At the HSEsol level, Hg$_{3}$S$_{2}$Te(010) surface [Cc] (13.0 Å thin film) shows a calculated E$_{g}$^dir of 0.970 eV. According to r2SCAN meta-GGA, Fe$_{5}$Si(010) surface [Cmmm] (11.8 Å thin film) has a magnetic moment of 2.16 μB per atom.